First-principles data

When a La-for-Ba substitution (La_Ba) in monoclinic CuCa2SrBa in P2/m (1 in 6) is calculated with HSEsol, the D(E) averaged from about 0.4 eV below to about 0.4 eV above E_F is 0.854 states/eV per atom.

We ran r2SCAN+rVV10 on O substituting for N in VNCl4 in P-1 (1 in 6) and found that its cell spin magnetic moment is 1 μB.

When triclinic Mo2As3P in P1 is calculated with DFT (LDA) (remark: doubtful: it includes the strain energy of another functional's geometry), the formation energy referenced to the Cmc21 phases of MoP2 and MoAs2 is 21.17 meV atom⁻¹.

When Cu4Ni in I4/m is calculated with HSE12s, the calculated band gap is 0.0 eV. Measurements on Cu0.8Ni0.2 (alloy) find a band gap of 0 eV (metallic, no gap).

When Sr3ReO6 in I4/m is calculated with DFT-PBEsol, the atomic volume is 14 Å^3/atom.

When orthorhombic GaZn2Hf2 in Cmmm is calculated with PET-MAD-S 1.6 (machine-learned potential), the ΔH_f is -0.3 eV per atom.

When a Co-for-Mn substitution (Co_Mn) in rhombohedral SnPd4Mn2Sb in R-3m (1 in 8) is calculated with DFT (r2SCAN), the D(E) averaged from about 0.4 eV below to about 0.4 eV above E_F is 0.409 states/eV per atom, the spin polarization near E_F is -10.96 %, the cell spin magnetic moment is 33.05 μB and the largest atomic spin magnetic moment is 4.319 μB.

When tetragonal Sn3SiO8 in P-4m2 is calculated with hybrid DFT (HSE06), the ΔH_f is -1.7 eV per atom.

When the (10-10) face of trigonal Cu2YLiP2 in P-3m1 (13.6 Å film) is calculated with BEEF-vdW, the D(E) averaged from about 0.2 eV below to about 0.2 eV above E_F is 0.102 states/eV per atom.

We ran r2SCAN+D3(BJ)+SOC on Zn substituting for Ag in Sc4Ag2CuAl in R-3m (1 in 8) (remark: doubtful: it includes the strain energy of another functional's geometry) and found that its substitution energy E_sub is -0.4 eV.

When stannite-type ZnCu2GeTe4 is calculated with SCAN0 (remark: doubtful), the calculated largest energy gap near the Fermi level is 1.082 eV and the calculated electronic gap between occupied and empty levels is 1.082 eV.

We ran DFT-PBEsol on a Si-for-Al substitution (Si_Al) (site 2 of 7) in triclinic Al4Mo in P1 (1 in 24) (remark: doubtful: it relaxed to a cell whose proportions differ from the given one's by over 8%) and found that its substitution energy E_sub is -0.2 eV.

We ran hybrid DFT (HSE06) on tetragonal ZnPt5Ti4 in P4/mmm and found that its D(E) averaged from about 0.2 eV below to about 0.2 eV above E_F is 0.660 states/eV per atom.

We ran HSE06@PBE on a neutral vacant O site (Va_O) in tetragonal ZrHfO4 in I41/a (24-atom cell) and found that its calculated largest energy gap near the Fermi level is 3.388 eV and its calculated electronic gap between occupied and empty levels is 1.864 eV.

When the (101) face of rutile MoO2 in P42/mnm (10.4 Å film) is calculated with DFT-PBEsol (remark: doubtful: differences from other cells or methods may come from unequal k-meshes, smearings or other settings), the largest atomic spin magnetic moment is 1.164 μB.

We ran MACE-MPA-0 (machine-learned potential) on rhombohedral InAl3Ge4O14 in R-3m and found that its ΔH_f is -2.0 eV per atom.

When a (110) film of MoIr (about 10 Å thick ({100} on the underlying cubic axes), with Co for the outermost Ir) is calculated with DFT-PBEsol, the mean nearest-neighbour (NN) spacing is 2.585 Å, the z_max − z_min of the atomic positions is 7.421 Å and the shortest interatomic distance between a substituted site and the remainder of the film is 2.524 Å.

We ran DFT (r2SCAN) on a Mg-for-Ag substitution (Mg_Ag) in orthorhombic AgRh2Y5 in Fmmm (1 in 4) and found that its unit-cell edge length a is 10.87 Å, its length of lattice vector b is 10.88 Å, its lattice parameter c is 13.63 Å, its average distance from the dopant site to its 10 nearest neighbors is 3.344 Å and its change in average atomic volume is 1.227 %.

We ran DFT-PBEsol on hexagonal GaBa in P63/mmc (remark: doubtful) and found that its avg. Fermi velocity v_F is 3.694 10⁵ m/s.

We ran MEAM (force field) on the (10-10) face of trigonal Co2Fe7 in P-3m1 (13.7 Å film) and found that its specific surface energy is 2.5 J/m2.

We ran DFT-PBEsol on the (10-10) face of hexagonal Cd3S2Te in P63mc (7.4 Å film) and found that its specific surface energy is 0.3 J/m2.

We ran hybrid DFT (HSE06) on a neutral vacant In site (Va_In) in monoclinic InRbCs2I4 in P2/m (32-atom cell, from the pure elements) (remark: doubtful: it includes the strain energy of another functional's geometry) and found that its ΔE_f is 1.5 eV.

We ran hybrid DFT (HSE06) on the (100) face of monoclinic HfCu2S3 in P21/m (6.0 Å film) and found that its calculated smallest direct gap is 1.742 eV.

When tetragonal GaNi2Ti2 in P4/mbm is calculated with MACE-MPA-0 (machine-learned potential), the bulk modulus is 142 GPa.